O3 Pd1 Te1 in P2_1/m by r2SCAN meta-GGA → electron effective mass 0.64 m_e
ordered ZnSe0.5Te0.5 in P3m1 by r2SCAN50 → computed band gap 3.90 eV [measured: ZnSe0.5Te0.5 (alloy, F-43m): band gap = 2.12 eV]
Ge2 Pt1 Ru1 Si2 in R-3m by GGA-PBEsol → density of states within about 0.2 eV of the Fermi level 0.430 states/eV per atom
Ag2 Ge1 S2 Se2 Sr1 in P2_12_12 by PET-OMAD-S (machine-learned potential) → shear modulus (Hill average) 15.23 GPa, Young's modulus (Hill average) 40.80 GPa, highest zone-centre vibration of the computed cell 367.9 cm⁻¹, energy relative to the C2 order 2.981 meV/atom, Poisson's ratio (Hill average) 0.339, longitudinal speed of sound in a polycrystal 3.424 km/s